An In atom (bonded to 5 O; 3.77 Å from the defect) at interstitial H (charge -1; as a hydroxyl; nearest metals In at 2.5 Å, In at 2.6 Å, Zn at 2.6 Å, Zn at 2.7 Å and In at 2.9 Å) in amorphous In-Ga-Zn oxide (In:Ga:Zn = 5:1:6) was studied in HSE06 on r2SCAN geometries (remark: such values missed their lab check, which had only other elements; a learned potential made the glass; it may ionize in a larger cell; metals trap two of the electrons, and in HSE06 such forms are almost never as stable as charge +1; includes a lasting rearrangement of the glass), where its ¹¹⁵In C_Q equals 277 MHz.

Within transition-state theory on r2SCAN+rVV10, tetrakis(ethylmethylamido)hafnium adsorbed on a full inhibitor layer of butanal (bound by butanal → C4H7O* + ½ H2; 4.0 per nm²), less one molecule per cell, on bare W(110) (1.48 nm² cell, gas at 10 Pa) (remark: not checked against measurements; with estimated vibrations) is found to have a log10 of the equilibrium fractional coverage of the molecular (non-dissociated) precursor state at 250 °C, ignoring its reactions of -6.7.

The etch step (*Si)2(*SiF)SiF + HF(g) → (*Si)(*SiF)SiF2 + *SiH (HF breaking the Si-Si back bond; biaxially strained by +2%) on Si(100)-(2×1), with one F on each dimer atom (1.23 nm² cell) was studied in HSE06-D3(BJ)//r2SCAN+rVV10 (remark: not checked against measurements), where its binding energy of the reactant to the surface (negative if bound) equals -0.33 eV and its ΔE (separated reactants → product) equals -0.65 eV.

Within HSE, the H2O/2OH defect from one additional water molecule in amorphous In-Ga-Zn-O (cation composition 2:3:1) (at a site beside a void where it rests at charge 0 as two hydroxyls, with O bonded to Ga at 2.08 Å, In at 2.20 Å, In at 2.36 Å, and O bonded to In at 2.11 Å, In at 2.22 Å) (remark: a learned potential made the glass; not checked against measurements, and a related check on crystals missed; one site in one model) is found to have an energy difference ΔE (two hydroxyls minus intact molecule) of -0.49 eV.

aqueous-phase Si–N bond breaking by H<sub>3</sub>PO<sub>4</sub> in silicon nitride modeled by the Si(NH<sub>2</sub>)<sub>2</sub>(OH)-N(SiH<sub>3</sub>)<sub>2</sub> cluster (associative attack at 1 molar etchant, with 3 more water molecules included explicitly) was studied in LC-ωPBE-D3(BJ)/SMD//B3LYP-D4 (remark: this method missed its lab check; the change with temperature is unreliable; probably overstates the barrier, as another protonated group would leave first; ωB97M-V's Si-N barriers are far below those from measured etch rates), where its lg(k/s⁻¹) per bond from Eyring theory at 80 °C and c(etchant) = 1 mol/L equals 5.4 and its lg(k/s⁻¹) per bond from Eyring theory at 160 °C and c(etchant) = 1 mol/L equals 6.8.

Within r²SCAN, a Ga atom (bonded to 4 O at 1.80 to 1.92 Å) (the higher in coupling of 2 such) in amorphous InGaZnO<sub>4</sub> generated with a cooling rate of 270 K/ps (pristine, quenched model 2) (remark: such values missed their lab check; a learned potential made the glass) is found to have a ⁷¹Ga C_Q of 16.7 MHz and an electric field gradient asymmetry parameter of 0.80.

The reaction OH* + HCOOH → O2CH* + H2O on a-Al<sub>2</sub>O<sub>3</sub> slab with 7.2 surface OH per nm² (1.11 nm² surface unit cell, gas-phase pressure of 10 Pa) was studied in transition-state theory on optB88-vdW//r2SCAN+rVV10 (remark: r2SCAN+rVV10 missed its lab check on sticking probabilities; one patch of a glass that a learned potential made; the slab has a lower form; with estimated vibrations), where its log10 k<sub>r</sub> (reverse reaction, k<sub>r</sub> in s⁻¹) at 250 °C equals 11.9 and its log10 γ (γ = reaction probability per collision) at 250 °C equals -0.6.

Cr(CO)<sub>6</sub> on a distorted clean cubic TaN(100) surface (adsorbed without dissociation, 0.65/nm²) was studied in rev-vdW-DF2 (remark: the thin slab distorts; the surface is metastable, as it has a lower form; at best metastable, as a reacted form is lower in r2SCAN+rVV10), where its d<sub>min</sub>(O_ads-Ta_surf) equals 2.03 Å.

Within LDA, a bilayer of MoSSe (S-Mo-Se from the bottom) on WSe2 in AbA AbA stacking (stacking listed bottom to top, anions in uppercase, layers strained to a common in-plane lattice constant) (remark: not checked against measurements) is found to have an energy relative to AbA BcB stacking of 80.39 meV per unit cell, a vertical distance between the nearest atomic planes of adjacent layers of 3.710 Å and an electrostatic potential jump from the vacuum below to the vacuum above of 627.6 mV.

the gas-phase ion-pair formation e⁻ + SiMe(OH)3 → SiMe(OH)2⁺ + OH⁻ + e⁻ was studied in PBE0-D3(BJ)//ωB97X-D3(BJ) (remark: not checked against measurements), where its 0 K thermochemical threshold energy equals 10.38 eV.

Within PBEsol on HSE06 geometries, Sb substituting for Si (SbSi) in β-Si<sub>3</sub>N<sub>4</sub> (charge 0, spin 1/2, about Cs symmetry, nucleus: N with 2 Si at 1.70 to 1.71 Å and 1 Sb at 1.99 Å, 1.99 Å from the atom with the most spin) (remark: this charge is never the stable one) is found to have an isotropic hyperfine parameter A<sub>iso</sub> of ¹⁴N of 29.5 MHz, a ¹⁴N anisotropic hyperfine constant b (A∥ = a + 2b) of 3.70 MHz, a ¹⁴N NQCC of -2.48 MHz and a ∫(ρ↑ − ρ↓) dV over the atom's Voronoi cell of 0.072 electrons.

Within ωB97M-V//ωB97X-D3(BJ), the gas-phase reaction C6H5NH2 + SiH(NH2)3 → H2 + Si(NH2)3(NHC6H5) (second reactant: a molecular model of a hydride on nitride; surface modeled: silicon nitride) (remark: not checked against measurements) is found to have an enthalpy change of the reaction at 298 K of -67.9 kJ mol⁻¹, a ΔG<sub>rxn</sub> (100 °C, 1 bar) of -45.0 kJ mol⁻¹, a ΔG<sub>rxn</sub> (200 °C, 1 bar) of -38.6 kJ mol⁻¹, a ΔG<sub>rxn</sub> (300 °C, 1 bar) of -32.3 kJ mol⁻¹ and a ΔG<sub>rxn</sub> (400 °C, 1 bar) of -26.2 kJ mol⁻¹.

rutile TiO<sub>2</sub> with 2 Ti replaced by Sc and 1 oxygen vacancy in a supercell of 8 formula units (most stable configuration found, (001)-oriented film, 0% in-plane biaxial strain, Imm2 symmetry, axes of the ideal rutile cell (a ≤ b)) was studied in LDA (remark: the same calculation in r2SCAN+rVV10 missed its lab check; r2SCAN+rVV10 missed a lab check of how strain shifts anatase's soft mode; undoped rutile TiO2 comes out much too soft), where its soft-mode frequency ω<sub>s</sub> in the a direction equals 225 1/cm, its ω<sub>soft</sub> (E ∥ b) equals 225 1/cm, its frequency of the c-polarised soft phonon equals 275 1/cm, its fraction of the a-axis ionic permittivity due to the soft mode equals 0.39, its soft-mode dielectric strength normalised to the sum over all polar phonons (E ∥ b) equals 0.39 and its fraction of the c-axis ionic permittivity due to the soft mode equals 0.50.

Ti(NMe2)4 adsorbed on 4H-SiC(0001), with one H on each top Si atom (adsorbed without dissociation, 1.02/nm²) was studied in ωB97M-V//r2SCAN+rVV10 (remark: not checked against measurements), where its ΔE<sub>ads</sub> (negative means binding) equals -0.68 eV.

the gas-phase dissociative electron attachment e⁻ + EtCHO → C2H5 + HCO⁻ (parent molecule: propanal) was studied in r2SCAN-D4//ωB97X-D3(BJ) (remark: not checked against measurements), where its 0 K thermochemical threshold energy equals 3.04 eV.

Within RPBE on r2SCAN+rVV10 geometries, one Sn atom on free-standing monolayer InSe with one Se vacancy in the upper face (remark: the same calculation in r2SCAN+rVV10 missed its lab check) is found to have an E<sub>sheet</sub> + E<sub>free</sub> atom − E<sub>sheet</sub>+atom at the most stable site of 1.71 eV, an E<sub>TS</sub> − E<sub>free</sub> atom for penetration through the sheet of 0.26 eV, an energy relative to an adatom on the pristine sheet at its deepest site of -0.79 eV and a ΔE<sub>TS</sub> for passing through the sheet (ref. adatom on pristine sheet) of 1.18 eV.

the bond scission of adsorbed Mo(CO)5 that gives Mo(CO)4* and CO* on Si-terminated MoSi2(112) with the tetragonal crystal structure was studied in optB88-vdW//rev-vdW-DF2 (remark: this method puts whole depositions too far uphill), where its reaction energy at infinite separation of the adsorbed species equals -0.17 eV.

amorphous indium gallium zinc oxide with In:Ga:Zn = 3:1:1 was studied in DD-RSH-CAM (Thomas-Fermi range) (remark: a learned potential made the glass; this method's gaps are too wide, to judge by measurements; larger cells give narrower gaps), where its calculated band gap counting localised tail states as part of the bands equals 3.78 eV.

Within r2SCAN on r2SCAN+rVV10 geometries, a C atom (in C2H6Al; bonded to 3 H and Al, and to Ru of the surface) of the adsorbed product of the step AlMe3 → AlMe2* + Me* on clean Ru(0001) surface (surface coverage 0.99 nm⁻²) (remark: the product may have lower forms) is found to have a C Bader charge (ground state) of -0.58 e, a QTAIM charge of C in the presence of the core hole, including the hole's charge of -1.28 e and a ΔN<sub>Bader</sub> of the adsorbate (core-hole state minus ground state, overestimates charge transfer) of 0.64.

Within scalar-relativistic MP2, an isolated pair of neutral Be and Ti atoms (lowest electronic state found, relative to the separate atoms) (remark: not checked against measurements) is found to have a V(r = 0.3 Å) of 876.3 eV, a V(r = 0.35 Å) of 602.6 eV, a V(r = 0.4 Å) of 429.6 eV, a V(r = 0.45 Å) of 316.9 eV, a V(r = 0.5 Å) of 240.6 eV and a V(r = 0.6 Å) of 146.2 eV.

The band of the antisymmetric deformation of CH3 bonded to N (mixed with the antisymmetric deformation of CH3 bonded to C; scissor of CH2 bonded to C and N; 7 modes per cell) at the reacting site after the step N-H* + Hf(NEtMe)4 → N-Hf(NEtMe)3* + HNEtMe on NH<sub>2</sub>/H-terminated AlN(10-10) (one NH<sub>2</sub> on each surface Al, one H on each surface N) (cell area 0.9 nm²) was studied in r2SCAN+rVV10 (remark: noisy force constants; the product may have lower forms), where its harmonic wavenumber of the lowest mode in the band equals 1455 1/cm and its harmonic wavenumber of the highest mode in the band equals 1501 1/cm.

asymmetric Σ17 GB (1 -5 5)∥(-7 -1 1) in bcc Mo, θ = 61.9°, with O on an interstitial site (position 45 in the MLIP stability order of 60 sites (most stable = 1), coverage of 0.71 solute atoms per nm²) was studied in LAK + Landauer transport (remark: the same calculation in r2SCAN missed its lab check on pure metals' clean boundaries), where its change in specific resistance relative to the clean grain boundary equals 0.051 fΩ m², its area-normalized resistance equals 1.08 fΩ m², its average electron reflection coefficient, incident from the (1 -5 5) grain equals 54.3 %, its average electron reflection coefficient, incident from the (-7 -1 1) grain equals 56.9 % and its areal Landauer conductance equals 0.5167 ×10¹⁵ S/m².

gaseous HfF4 (name: hafnium tetrafluoride) was studied in ωB97M-V//ωB97X-D3(BJ) (remark: not checked against measurements), where its adiabatic IP equals 14.04 eV, its adiabatic EA equals 0.38 eV and its anion VDE equals 2.06 eV.

Within r2SCAN+rVV10, antipolar orthorhombic (Pbca) HfO<sub>2</sub> co-doped with 6.25 cat.% Y and 6.25 cat.% Nb (zero pressure, one Hf<sub>28</sub>Y<sub>2</sub>Nb<sub>2</sub>O<sub>64</sub> SQS) is found to have an effective coordination number of O of 3.4 and an average bond distance of O to its bonded neighbors of 2.130 Å.

Within B2GP-PLYP-D3(BJ)//ωB97X-D3(BJ), the gas-phase dissociative ionization e⁻ + LaHEt2 → LaHEt + C2H5⁺ + 2 e⁻ (remark: not checked against measurements) is found to have a 0 K thermochemical threshold energy of 10.75 eV.

A vacancy of O in ZrSiO4 (I41/amd) (charge -1, spin 1/2, about Cs symmetry, nucleus: Zr with 7 O at 2.11 to 2.29 Å, 3.56 Å from the atom with the most spin) was studied in r2SCAN on HSE06 geometries (remark: hardly checked against measurements for such a metal; the orbital term is left out, and may be large; the isotropic part lacks core polarization; in a test radical the isotropic part was over 25% off the all-electron value), where its ⁹¹Zr anisotropic hyperfine coupling constant b (A∥ = a + 2b) equals 1.37 MHz.

Within optB88-vdW//rev-vdW-DF2, SiCl<sub>2</sub> adsorbed on the Ni (111) facet (remark: the same calculation in rev-vdW-DF2 missed its lab check) is found to have a binding energy to the surface (negative if bound) of -2.81 eV and an E<sub>f</sub> [HCl(g)/SiH<sub>4</sub>(g)/H<sub>2</sub>(g) reference] of -3.06 eV.

AlMe2Cl adsorbed on TiN(111), with a full layer of O in the places of the next N, and H on one O in three (coverage 1.08 per nm², intact) was studied in r2SCAN+rVV10 (remark: an idealized termination), where its d<sub>min</sub>(Al_ads-O_surf) equals 1.87 Å, its min. d(H···Cl), H-bond with surface O-H as the donor equals 1.94 Å, its largest adsorption-induced change in Al-Cl bond length equals 0.107 Å and its largest adsorption-induced change in Al-C bond length equals 0.036 Å.

the bcc W(110) / 4 atomic planes of hcp Ti(0001) / hcp Ru(0001) junction (bottom/middle/top, surface cell ratio 10:9:12, ε<sub>max</sub> = 3.8%, in-plane rotation of close-packed rows between adjacent crystals 0° (lower interface), 29° (upper interface)) was studied in PBEsol + Landauer transport (remark: the same calculation in r2SCAN missed its lab check on sharp joins of pure metals; an idealized interface), where its area-normalized resistance equals 3.04 fΩ m², its 1 − T̄ for electrons incident from the lower W (T̄ = mean transmission probability) equals 70.6 %, its mean electron reflectivity seen from the upper Ru equals 85.1 % and its areal Landauer conductance equals 0.2558 ×10¹⁵ S/m².

an excess hydrogen atom in a-Pd<sub>78</sub>Cu<sub>6</sub>Si<sub>16</sub> (highest transition state along the easiest infinite diffusion path in a single cell, Pd neighbor distances 1.70/1.74/1.75 Å, no ZPVE) was studied in r²SCAN (remark: this method missed its lab check on diffusion barriers; for H in metallic glasses such barriers are mostly above the measured ones; a learned potential made the glass), where its energy barrier to permeation per permeating atom measured from gas-phase H<sub>2</sub> equals 0.11 eV.

Within LAK ΔSCF on r2SCAN geometries, the O atom (of those within 4 Å) whose 1s level changes most at interstitial H (charge -1) in indium gallium oxide (amorphous, 1 In per 2 Ga) (remark: not checked against measurements; a learned potential made the glass; without the cell's charged background, about 0.2 eV higher per unit of positive charge; some sites include a lasting rearrangement of the glass; most sites probably have a lower form) is found to have an avg. ΔBE(O 1s) (8 sites, vs. mean O BE of the defect-free film) of -0.44 eV, a ΔBE(O 1s) relative to the O mean in the defect-free film (min of 8 sites) of -1.33 eV and an O 1s chemical shift with respect to the average O 1s binding energy in the defect-free film, highest of 8 sites of 0.48 eV.

Within HSE06-D3(BJ)//r2SCAN+rVV10, the reaction [C4H9S]* + HfI4 → I* + [C4H9S]HfI3 at a full inhibitor layer of butanethiol (bound by BuSH + OH* → C4H9S* + H2O; 3.3 per nm²) on a-HfO<sub>2</sub> slab with 6.7 surface OH per nm² (1.19 nm² supercell) (remark: not checked against measurements; one patch of a glass that a learned potential made) is found to have a net reaction energy with reactants and products at infinite separation of -0.09 eV.